With revTPSS, we obtain for Ta3Nb2W in Cmmm a N(E) within ~0.4 eV of EF of 1.183 states/eV per atom.
Calculations on SnP in Cm with LDA yield a N(E) within ~0.4 eV of EF of 0.112 states/eV per atom.
With vdW-DF3-opt2, we obtain for MgYAl4 in P-3m1 a N(E) within ~0.4 eV of EF of 0.466 states/eV per atom.
With rVV10, we obtain for CoRhO4 in P2/m a N(E) within ~0.4 eV of EF of 0.880 states/eV per atom, a spin polarisation in the vicinity of the Fermi level of -21.37 % and a largest local spin magnetic moment μ_spin of 0.466 μB.
With r2SCAN, we obtain for CoIrNi2Cu8 in I4/mmm a N(E) within ~0.4 eV of EF of 0.655 states/eV per atom, a frequency of the highest optical mode at Γ in the computed cell of 272.7 1/cm, a largest local spin magnetic moment μ_spin of 2.121 μB and an excess enthalpy over a mechanical mixture of P4/mmm IrNiCu4 and P4/mmm CoNiCu4 of -26.16 meV per atom.
With SG4, we obtain for VNi2 in I4/mmm a N(E) within ~0.4 eV of EF of 0.805 states/eV per atom.
With PBEsol, we obtain for VGe3S8 in Immm (remark: not the ground state; doubtful) a N(E) within ~0.4 eV of EF of 0.371 states/eV per atom and a frequency of the highest optical mode at Γ in the computed cell of 398.7 1/cm.
With N12, we obtain for Rh2CuAl3 in P4/mmm a N(E) within ~0.4 eV of EF of 0.256 states/eV per atom.
With r2SCAN, we obtain for Ti3Ir2Ga3 in P-62m a N(E) within ~0.4 eV of EF of 0.416 states/eV per atom.
Calculations on VNi in P2/m with vdW-DF3-opt1 (remark: doubtful: the cells may differ in a second way, such as a distortion that only some of them made, so their differences needn't come from the stated change) yield a N(E) within ~0.4 eV of EF of 1.047 states/eV per atom.
Calculations on Nb3Mo in P4/mmm with r2SCAN+D3(BJ)-ATM+SOC yield a N(E) within ~0.4 eV of EF of 1.088 states/eV per atom.
With WC, we obtain for TiIrPt2 in P4/mmm a N(E) within ~0.4 eV of EF of 0.511 states/eV per atom.
With HSE06, we obtain for Ba2Ga3Si in Amm2 a N(E) within ~0.4 eV of EF of 0.454 states/eV per atom.
Calculations on Pd8Au2AlIn in P-1 with PBEsol yield a N(E) within ~0.4 eV of EF of 0.627 states/eV per atom, a GH of 47.11 GPa, a VRH-averaged elastic modulus E of 130.2 GPa, a frequency of the highest optical mode at Γ in the computed cell of 217.8 1/cm, an excess enthalpy over a mechanical mixture of C2/m Pd4AuIn and C2/m Pd4AuAl of 4.155 meV per atom and a Poisson's ratio (Hill) of 0.382.
With optB86b-vdW, we obtain for InSi in Cmcm a N(E) within ~0.4 eV of EF of 0.437 states/eV per atom.
Calculations on Mo3SnS7Te in P3m1 (+1% axial strain in the [1-100] direction) with optB88-vdW yield a N(E) within ~0.4 eV of EF of 0.100 states/eV per atom.
Calculations on Hf10PbSi in C2/m with HSE06 yield a N(E) within ~0.4 eV of EF of 0.614 states/eV per atom.
With PBEsol, we obtain for Yb4AgPt3Sb4 in P-43m (remark: doubtful) a N(E) within ~0.4 eV of EF of 5.427 states/eV per atom.
With LDA, we obtain for LuWO4 in P2/c (+2.4% biaxial strain in the (010) plane) a N(E) within ~0.4 eV of EF of 0.500 states/eV per atom.
Calculations on fluorite-type PtAl2 in Fm-3m with SCAN+rVV10 (remark: doubtful) yield a N(E) within ~0.4 eV of EF of 0.323 states/eV per atom.
Calculations on Sc4Ti4Si3Ge in I4mm with LDA yield a N(E) within ~0.4 eV of EF of 0.942 states/eV per atom.
Calculations on Ge in R-3m with LAK (remark: doubtful) yield a N(E) within ~0.4 eV of EF of 0.563 states/eV per atom.
Calculations on EuIr2Ge2 in Fmmm with PBEsol yield a N(E) within ~0.4 eV of EF of 1.386 states/eV per atom, a spin polarisation in the vicinity of the Fermi level of 77.23 % and a largest local spin magnetic moment μ_spin of 6.718 μB.
With r2SCAN, we obtain for NbReMo2Se8 in Pmm2 (-1.5% biaxial strain in the (010) plane) a N(E) within ~0.4 eV of EF of 0.420 states/eV per atom.